Relaxed structures from a DFT study of InAlP2 (P-4m2) with Be on 6.25% of the In sites (6.8×10²⁰ cm⁻³); ordered alloy, periodic array of neutral dopants, at the undoped r2SCAN lattice

They can include metastable forms, forms that only their symmetry keeps from distorting, and reference structures, such as a clean host or a free molecule. Many lattices were held, and may come from another functional.

A doped cell (16 Al, 1 Be, 15 In and 32 P atoms), relaxed in r2SCAN on the undoped crystal's lattice:
64
Lattice="0 0 -11.3876 8.0328 8.0328 5.6938 8.0328 -8.0328 -5.6938" pbc="T T T"
P 8.033 -6.254 -15.691
Al 6.08 -6.06 -14.306
Al 9.985 -6.06 -14.307
P 6.04 -4.05 -12.972
P 10.025 -4.05 -12.973
In 4.039 -4.04 -11.386
In 8.033 -4.031 -11.391
P 8.033 -6.028 -9.82
P 4.016 -2.011 -9.847
P 8.032 -2.015 -9.835
P 12.049 -2.011 -9.846
P 4.016 2.007 -9.847
P 8.033 2.011 -9.836
P 12.05 2.006 -9.847
Al 6.018 -2.017 -8.538
Al 10.047 -2.017 -8.538
Al 6.018 2.014 -8.538
Al 10.047 2.013 -8.539
P 2.007 -0.003 -7.257
P 14.058 -0.002 -7.256
P 6.024 -4.017 -7.23
P 10.042 -4.018 -7.229
P 6.02 -0.002 -7.242
P 10.046 -0.002 -7.242
P 6.024 4.016 -7.23
P 10.042 4.016 -7.231
In 8.033 -4.105 -5.658
In 4.004 -0.002 -5.685
In 8.033 -0.002 -5.687
In 12.061 -0.003 -5.685
In 3.994 3.993 -5.692
In 8.033 4.102 -5.659
Be 8.033 8.03 -5.693
P 8.033 6.249 -4.302
P 3.985 -1.994 -4.104
P 8.032 -2.035 -4.145
P 12.08 -1.995 -4.103
P 3.986 1.991 -4.105
P 8.032 2.032 -4.146
P 12.08 1.991 -4.106
Al 6.08 6.055 -2.919
Al 9.986 6.055 -2.919
Al 1.975 -1.954 -2.77
Al 6.022 -2.012 -2.844
Al 10.043 -2.012 -2.844
Al 14.091 -1.954 -2.77
Al 1.976 1.952 -2.77
Al 6.022 2.009 -2.845
Al 10.043 2.008 -2.845
Al 14.09 1.952 -2.771
P 6.04 4.045 -1.584
P 10.025 4.045 -1.585
P 5.997 -0.002 -1.543
P 10.068 -0.002 -1.543
P 1.78 -0.001 -1.387
P 14.285 -0.001 -1.388
In 3.928 -0.002 -0.03
In 8.033 -0.002 -0.004
In 12.138 -0.002 -0.03
In 4.038 4.037 0.003
In 8.033 4.028 -0.004
In 12.027 4.037 0.002
In 8.033 8.031 0.002
P 8.033 6.025 1.567
